Hg3NiF8 (space group Cmcm) was studied in PBE+U, where its net magnetization equals 0.0 μ_B/atom.

Within DFT-PBE, LuNiB4 (space group Pbam) is found to have a net magnetization of 0.0 μ_B/atom.

Within PBE+U, NaSrCrO3 (space group Cmce) is found to have a net magnetization of 0.5 μ_B/atom.

Within DFT-PBEsol, Ti5VO10 (space group Amm2) is found to have a net magnetization of 0.3 μ_B/atom.

Within DFT-HSE06, RuFeCTe (space group Pmn21) is found to have a net magnetization of 0.0 μ_B/atom.

Within DFT-PBEsol, FeNbTe2Se2 (space group P-6m2) is found to have a net magnetization of 0.3 μ_B/atom.

VHfSe2S2 (space group P3m1) was studied in rev-vdW-DF2, where its net magnetization equals 0.2 μ_B/atom.

Within DFT-PBE, Fe4Co2PtNi (space group C2/m) (-1% (001) biaxial strain) is found to have a net magnetization of 1.8 μ_B/atom.

Within rVV10+U, YBiCr2O6 (space group R3) (lattice fixed to that of BiSbCr2O6) is found to have a net magnetization of 0.6 μ_B/atom.

Mg4VN4 (space group P-43m) (+2.4% biaxial strain in the (110) plane, other dimensions held) was studied in DFT-PBEsol, where its net magnetization equals 0.1 μ_B/atom.

CoCu3 (space group P-6m2) was studied in WC, where its net magnetization equals 0.4 μ_B/atom.

Fe7Co (space group P2/m) was studied in DFT-r2SCAN, where its net magnetization equals 2.5 μ_B/atom.